We ran DFT-PBEsol on a Fe dopant on a Co site (Fe_Co) in Au1 Co1 Sn6 in R-3 (substitution level 1/4) and found that its spin polarisation near the Fermi level is -8.88 %, its net spin magnetic moment per cell is 1.36 μB and its max. atomic spin moment ms is 1.269 μB.

We ran DFT-r2SCAN on F8 Ni1 Pd2(100) surface in C2/m (8.9 Å thick layer) (remark: not the ground state; doubtful) and found that its spin polarisation near the Fermi level is 21.96 %.

We ran DFT-r2SCAN on Ru substituting for Cu in SrCuO2 in Cmcm (1 in 8) (remark: doubtful: the run may have ended in a false, metastable or unconverged electronic or spin state) and found that its spin polarisation near the Fermi level is -29.69 % and its net spin magnetic moment per cell is 3.996 μB.

We ran DFT-r2SCAN on a Ga dopant on a Si site (Ga_Si) (site 2 of 2) in Ca1 Mn4 Si4 Zr1 in P4/mmm (substitution level 1/16) (remark: doubtful: the average over energy may be far from the value at the Fermi level itself, and can even change the other way) and found that its spin polarisation near the Fermi level is -32.25 %.

When an Ir dopant on a Rh site (Ir_Rh) in F6 Li1 Rh1 in R-3 (substitution level 1/4) is calculated with DFT-r2SCAN, the spin polarisation near the Fermi level is -98.66 %, the net spin magnetic moment per cell is 8 μB and the max. atomic spin moment ms is 1.452 μB.

We ran optPBE-vdW on a Fe dopant on a Ni site (Fe_Ni) in Cu1 Ni1 Sb2 Sr2 in P-6m2 (substitution level 1/4) and found that its spin polarisation near the Fermi level is -9.36 %, its net spin magnetic moment per cell is 2.562 μB and its max. atomic spin moment ms is 2.588 μB.

We ran DFT-PBEsol on a Ru dopant on a Cu site (Ru_Cu) in Cu2 O3 Sr1 in Cmmm (substitution level 1/12) and found that its spin polarisation near the Fermi level is -6.11 %.

When a (110)-oriented slab of Ca1 Co1 H6 Li1 (around 9 angstroms thick, outermost hydrogen swapped out for chlorine) is calculated with DFT-r2SCAN (remark: doubtful), the spin polarisation near the Fermi level is 70.68 % and the max. atomic spin moment ms is 0.716 μB.

When the neutral Cu interstitial (Cu_i) in Ag2 Ba1 F8 Ir1 in P2/m (supercell size: 36 atoms) is calculated with r²SCAN+D3(BJ)-ATM, the spin polarisation near the Fermi level is -47.85 %, the net spin magnetic moment per cell is 1.992 μB and the max. atomic spin moment ms is 0.451 μB.

When Er substituting for Sn in Ti2Sn in P63/mmc (25% Er) is calculated with DFT-HSE06, the spin polarisation near the Fermi level is -14.38 %, the net spin magnetic moment per cell is 3.561 μB and the max. atomic spin moment ms is 3.163 μB.

We ran HSE12 on a neutral vacant Co site (Va_Co) (next to 2 Ag, 4 Co and 6 Cu) in Ag2 Co3 Cu3 in Cm (supercell size: 24 atoms) (remark: doubtful: the cells may be in different spin or electronic states, so their differences needn't come from the stated change) and found that its spin polarisation near the Fermi level is -14.57 %, its net spin magnetic moment per cell is 15.58 μB and its max. atomic spin moment ms is 2.062 μB.

When a (010)-oriented slab of Al4 Ir1 Rh1 (ca. 7 Å thick, in the ordered crystal's own setting, outermost Al sites occupied by Co) is calculated with DFT-PBEsol (remark: doubtful), the spin polarisation near the Fermi level is -60.74 %.

When L21 MnCu2Al(110) surface (4.1 Å thick layer) is calculated with DFT-PBEsol (remark: doubtful), the spin polarisation near the Fermi level is -3.01 %.

We ran DFT-PBEsol on a Pt dopant on a Pd site (Pt_Pd) in Cu3 Ni4 Pd1 in P2/c (substitution level 1/4) (remark: doubtful: the average over energy may be far from the value at the Fermi level itself, and can even change the other way) and found that its spin polarisation near the Fermi level is -42.01 %.

When the (001) surface of CrAl12 in Im-3 (7.5 Å film) is calculated with DFT-PBEsol (remark: doubtful), the spin polarisation near the Fermi level is -18.31 %.

We ran DFT-PBEsol on an Au dopant on a Co site (Au_Co) (site 3 of 5) in Co5 Rh2 Ru3 in P3m1 (doped with 20% gold) and found that its spin polarisation near the Fermi level is 0.74 % and its max. atomic spin moment ms is 1.744 μB.

We ran HISS on a (111)-oriented slab of Ir3 Rh1 (around 9 angstroms thick, outermost rhodium swapped out for iron) and found that its spin polarisation near the Fermi level is -5.50 % and its max. atomic spin moment ms is 3.787 μB.

We ran DFT-r2SCAN on a Ge dopant on an Al site (Ge_Al) in Al1 Sn1 V6 in Pm-3 (substitution level 1/4) and found that its spin polarisation near the Fermi level is -23.17 %, its net spin magnetic moment per cell is 9.346 μB and its max. atomic spin moment ms is 0.336 μB.

When a (001)-oriented slab of Mn1 Ni2 (around 11 Å thick, {100} surface in the parent cubic setting, substitutional Co on the outermost Mn sites) is calculated with BEEF-vdW, the spin polarisation near the Fermi level is -61.29 % and the max. atomic spin moment ms is 3.330 μB.

When Fe3 Mn2 Ni2 Pd3(110) surface in P4mm (5.7 Å thick layer) is calculated with DFT-HSE06 (remark: not the ground state; doubtful), the spin polarisation near the Fermi level is 5.49 %.

We ran DFT-PBEsol on Ba1 Ir1(11-20) surface in R-3m (6.5 Å thick layer) and found that its spin polarisation near the Fermi level is 9.75 % and its max. atomic spin moment ms is 0.151 μB.

We ran optB88-vdW on Cu5 Ni1 Pt2(11-20) surface in R3m (6.6 Å thick layer) (remark: doubtful) and found that its spin polarisation near the Fermi level is -33.17 %.

When a Cu dopant on a Zn site (Cu_Zn) in Co1 Pt1 Zn2 in Fm-3m (substitution level 1/16) is calculated with DFT-r2SCAN (remark: doubtful), the spin polarisation near the Fermi level is -32.21 %, the net spin magnetic moment per cell is 12.13 μB and the max. atomic spin moment ms is 1.712 μB.

We ran DFT-r2SCAN on Au3 Mg2 Ti1(101) surface in P4/mmm (9.1 Å thick layer) (remark: doubtful) and found that its spin polarisation near the Fermi level is 27.29 %.